Formula & Symmetry & Functional & Remark & Energy of mixing from GaAl3B2P6 and GaAl3B2As6 in the Cm structure [meV/atom] \\
\hline
monoclinic GaAl3B2As5P & Cm, monoclinic & WC & doubtful: it includes the strain energy of another functional's geometry & 17.99 \\